Computed values

Within phonons at Γ and the response to a field (r2SCAN), BaHgSnSr in P4/nmm, tetragonal (temperature: 300, bands: hse06, carriers: holes, doping: 19) is found to have a static permittivity, as AMSET was given it of 61.9 and a polar phonon's effective energy of 11 meV. Within r²SCAN, the (01-15) surface of LiGaAlSiSb in R3m (remark: may be polar) is found to have a surface energy of 0.79 J/m2.